Simulation summary

WC predicts that the (10-10) surface of RuAl6Si2 in P-62m (11.7 Å film) has a theoretical band gap of 0.0 eV.
HSE03 gives the ordered In0.2Ga0.2Al0.6Sb(010) surface in Cm (8.8 Å film) a theoretical band gap of 1.2 eV.
PBEsol gives the CsCo2P2(100) surface in I4/mmm (7.3 Å film) a theoretical band gap of 0.0 eV.
PBEsol predicts that the AgCd2GaSe4(010) surface in Cm (8.4 Å film) has a theoretical band gap of 1.2 eV. Experiment gives bulk AgCd2GaSe4 (phase not stated) a band gap of 1.74 eV (77 K, approximate value).